At the r²SCAN level, BaCaHg2Bi4 (space group Imma) shows a mean atomic volume of 31.3 A^3/atom.
According to r2SCAN+D3(BJ), HgGaBr4 (space group P-1) ((001) plane strained biaxially by +3%) has an energy difference ΔE with respect to the unstrained lattice of 2.952 meV per atom and an average in-plane stress (tensile positive) of 0.507 GPa.